We ran r²SCAN on BiCd3NAs2 in P-6m2 and found that its electronic density of states near the Fermi level (within about 0.2 eV) is 0.163 states/eV per atom.

We ran PET-OMat-S (machine-learned potential) on RuReV2 in Fm-3m and found that its V/N is 13.8 Å3/atom.

We ran GGA-PBE on Nb2CN in P4/mmm (+4.5% [100] uniaxial strain) and found that its electronic density of states near the Fermi level (within about 0.2 eV) is 0.467 states/eV per atom, its average Fermi velocity is 7.516 10⁵ m/s, its E(ε) − E(0) is 26.10 meV per atom and its uniaxial normal stress (compression negative) is 15.42 GPa.

We ran PET-OMat-S (machine-learned potential) on HfWN2 in P3m1 (remark: without LO-TO splitting) and found that its highest phonon wavenumber at q = 0 (without LO–TO splitting) is 585 cm-1.

When SnAgNa in P6_3/mmc (constrained to the NaCuSn lattice) is calculated with GGA-PBE, the ⟨dNN⟩ is 2.869 Å and the average distance from the Ag site to its 3 nearest neighbors is 2.729 Å.

When SnGe in P63mc is calculated with LDA, the electronic density of states near the Fermi level (within about 0.2 eV) is 0.027 states/eV per atom.

When wurtzite carborundum (wurtzite starting geometry) is calculated with PBEsol+D3(BJ), the heat of formation is -0.29 eV atom⁻¹. In the lab, SiC (phase not stated) shows a formation enthalpy of -67 kJ/mol (298 K).

When w-boron nitride (-1.2% [1-100] uniaxial strain) is calculated with GGA-PBE, the calculated band-gap energy is 5.11 eV. Experiment gives unstrained BN (phase not stated) a band gap of 6.4 eV (300 K, indirect).

When Zn3HgCd2S6 in P3m1 is calculated with GGA-PBE, the harmonic average of the effective mass of holes over crystal directions is 0.381 m0.

When Ni2PdSn in F-43m is calculated with revPBE, the V/N is 14.6 Å3/atom.

We ran GFN1-xTB (tight binding) on Al5P3AsSb in R3m and found that its V/N is 22.1 Å3/atom.

When a freestanding sheet of GeSn3O4 is calculated with GGA-PBE, the electron affinity χ is 2.83 eV.